DFT results

1. gaseous GeF3I⁻, doublet, anion of: trifluoroiodogermane: ωB97X-D3(BJ) E_ZPE 0.174 eV, ω_min (harmonic) 58 1/cm, maximum harmonic wavenumber ν̃_max 632 1/cm
2. ZnInGaO4 in R3m, Ba on In's site: HSE06 (remark: a further charge may be stable; not checked against measurements) highest stable charge state 0.00 e, lowest stable charge state -1 e
3. dissociation of adsorbed CH3CH2CH3 into adsorbed CH3CH2CH2 and H on Mo(321): r2SCAN+rVV10//rev-vdW-DF2 (remark: the same calculation in rev-vdW-DF2 missed its lab check) energy barrier for the surface reaction from the adsorbed initial state 0.52 eV, transition-state energy referenced to the vapor-phase reactant -0.21 eV
4. Ge:Tl (Fd-3m, [Tl] = 3.4×10²⁰ cm⁻³, 0.781% of Ge sites), neutral impurities periodically arranged on sites of -43m symmetry, cell dimensions from r2SCAN for the undoped crystal: r2SCAN (remark: not checked against measurements) mean bond distance between the thallium atom and its first neighbours 2.581 angstrom, Tl offset from the regular lattice position 0.00 angstrom, mean undoped-host bond length at the substitution site 2.458 angstrom
5. the reaction CH2C* → CH2* + C* on Mo/Si-terminated tetragonal MoSi2(110): rev-vdW-DF2 C–C distance at the transition state (breaking bond) 1.96 angstrom, rigid-slab imaginary frequency at the first-order saddle point, given as a positive number 379 1/cm, transition-state net Bader charge of the adsorbate -2.31 e, ZPVE correction to the forward barrier height -0.09 eV
6. α-AlF3(01-12), five-coordinated site, reaction Al* + 3 F* + 3 CH4(g) → Al vacancy + Al(CH3)3(g) + 3 HF(g) at a top Al atom (originally bonded to 5 F), 1.92 nm² supercell: HSE06-D3(BJ)//r2SCAN+rVV10 (remark: r2SCAN+rVV10 missed its lab check on which materials etch) overall reaction energy, normalised to the number of atoms removed 10.81 eV
7. the gas-phase oxidative addition Mo(CO)5 + SiH4 → MoH(SiH3)(CO)5: transition-state theory with Eckart tunneling on r2SCAN-D4//ωB97X-D3(BJ) (remark: the same calculation in ωB97M-V missed its lab check on rates; a far lower saddle may exist; may be far slower at low pressure) log10(k∞/cm³ molecule⁻¹ s⁻¹) at 100 °C -17.7, log10(k∞/cm³ molecule⁻¹ s⁻¹) at 200 °C -16.6, log10(k∞/cm³ molecule⁻¹ s⁻¹) at 300 °C -15.9, log10(k∞/cm³ molecule⁻¹ s⁻¹) at 400 °C -15.3
8. reaction [Al(H2O)6]³⁺ + C5H8NO2⁻ ⇌ [Al(C5H9NO2)(OH)(H2O)4]²⁺ + H2O in aqueous solution, ligand, in any protonation state: L-prolinate: ωB97M-V/SMD//B3LYP-D4 with 12 explicit outer waters plus a DLPNO-CCSD(T) correction found without them (remark: the same calculation in ωB97M-V/SMD missed its lab check; the method's mean absolute error on like measurements is 2.3 log units) log stability constant (log₁₀ K) at 25 °C 8.3
9. B + Re system (two neutral atoms in free space), most stable electronic state found: scalar-relativistic r2SCAN splitting between the two lowest-energy electron configurations found (R = 1.4 Å) 0.58 eV, splitting between the two lowest-energy electron configurations found (R = 1.5 Å) 0.31 eV
10. zinc blende InP, point defect Al(In), uncharged: r2SCAN onsite force constant Φii of the aluminum atom along any direction 9.6 eV/Å²
11. AlH(CH3)2Br* + ScBr2* → Al(CH3)2Br* + ScHBr2* step on the (111) surface of Al3Sc with mixed Al/Sc termination: RPBE//rev-vdW-DF2 (remark: this method puts whole depositions too far uphill) ΔEr (each adsorbed species calculated separately) -0.11 eV
12. MoOBr3(ad) → MoBr3(ad) + O(ad) on β-Mo2N(001) (Mo/N-terminated): harmonic transition-state theory on rev-vdW-DF2 (remark: this method missed its lab check on barriers; a much lower path may exist; a reactant or product has no intact minimum) log10 of the forward rate coefficient in s⁻¹ at 200 °C -1.4, log10 of the forward rate coefficient in s⁻¹ at 300 °C 1.2, log10 of the forward rate coefficient in s⁻¹ at 400 °C 3.0